First-principles data

Formula & Symmetry & Case & Theory & Remark & Result \\
\hline
Al$_{8}$Cu$_{2}$Ni$_{2}$W$_{3}$Ru & Fmmm & - & PBEsol & - & transverse elastic wave velocity in the polycrystal 2.714 km s⁻¹; elastic Debye temperature θ$_{D}$ 380.5 K \\
AlCuCa & - & (100)-oriented slab, about 14 Å thick (on the ordered crystal's own axes), with Ag for the outermost Cu & LDA & - & N(E) within ~0.2 eV of E$_{F}$ 0.474 states/eV per atom \\
Pt$_{3}$Mo$_{7}$W$_{2}$ & Pm & Zr$_\text{W}$ (site 2 of 2), 1 in 4 & HSE06 & - & substitutional energy -0.7 eV \\
Sn$_{7}$Co$_{2}$La$_{3}$ & P2/m & Ni$_\text{Co}$, 1 in 4 & SevenNet-l3i5 (machine-learned potential) & - & substitutional energy -0.4 eV \\
Al$_{2}$Ir$_{6}$B (111) surface & Fm$\bar{3}$m & 4.5 Å film & rMS-RPBEl & - & N(E) within ~0.2 eV of E$_{F}$ 0.921 states/eV per atom \\
Sn$_{3}$Cu$_{2}$ & R$\bar{3}$c & - & LDA & - & N(E) within ~0.2 eV of E$_{F}$ 0.423 states/eV per atom \\
LaTiPO & P4/nmm & As substituting for P, 1 in 8 & r2SCAN+SOC & - & N(E) within ~0.4 eV of E$_{F}$ 0.460 states/eV per atom \\
Ti$_{2}$Hf$_{2}$S$_{5}$Se$_{3}$ & Pm & Bi$_\text{Se}$ (site 1 of 3), 1 in 6 & HSE06+D3(BJ) & - & substitutional energy 2.6 eV \\
ZnFePO5 & P-1 & neutral Fe vacancy (site 1 of 2), 32-atom cell & vdW-DF-cx & - & total magnetic moment per cell 4 Bohr magnetons; maximum local spin moment 3.148 Bohr magnetons \\
ZrPt4S5Se5 & Cm & sheet, 1 layer & r2SCAN+D3(BJ) & - & m$_{e}$* 0.58 mₑ \\
CaCs$_{2}$ClI$_{3}$ (010) surface & Immm & 12.1 Å film & r2SCAN & - & E$_{vac}$ − E$_{VBM}$ 5.8 eV \\
BiNi$_{4}$Hf$_{4}$Sb$_{3}$ & Fmm2 & - & HSEsol & doubtful: it includes the strain energy of another functional's geometry & HfNiBi–HfNiSb mixing energy (Pmma endmembers as reference) -2.573 meV/atom \\
Y$_{3}$La$_{3}$P$_{2}$S$_{4}$ & Cm & - & N12 & - & N(E) within ~0.4 eV of E$_{F}$ 0.496 states/eV per atom \\
Sc$_{4}$CP$_{2}$ (010) surface & Pbam & 15.5 Å film & HSE06 & doubtful: it includes the strain energy of another functional's geometry & surface energy γ 1.7 J m-2 \\
In$_{2}$ZnZr$_{3}$ (110) surface & P4/mmm & 8.7 Å film & HSE06 & doubtful: it includes the strain energy of another functional's geometry & surface energy γ 1.5 J m-2 \\
AlPtCa (100) surface & Pnma & 3.5 Å film & WC & - & calculated bandgap 0.0 eV \\
Rh$_{5}$IrV$_{2}$ & Amm2 & - & PET-OMAD-S (machine-learned potential) & - & average volume per atom 13 Å³ per atom \\
IrV$_{6}$Ge & Pm$\bar{3}$ & - & BEEF-vdW & - & N(E) within ~0.4 eV of E$_{F}$ 1.089 states/eV per atom \\
Al$_{3}$Ni$_{5}$ & Cmmm & Pd$_\text{Ni}$ (next to 6 Al and 6 Ni), 1 in 20 & HSE06 & - & N(E) within ~0.4 eV of E$_{F}$ 0.293 states/eV per atom \\
Ba2ZnIn & Fm-3m & (110) surface, 14.5 Å film & AM05 & - & work function φ 1.5 eV \\
D022 TiAl3 & I4/mmm & Fe substituting for Ti, 1 in 9 & r2SCAN+rVV10 & - & substitutional energy 1.5 eV \\
Sn$_{2}$CdZnSb$_{4}$ & I$\bar{4}$ & - & HSE06 & - & m$_{e}$* 0.02 mₑ \\
Sr4Bi2Sb & I-42d & - & r2SCAN & - & N(E) within ~0.4 eV of E$_{F}$ 0.720 states/eV per atom \\
MoTi$_{3}$Si$_{4}$ (110) surface & Cmc2$_{1}$ & 11.7 Å film & r2SCAN & - & work function φ 4.6 eV \\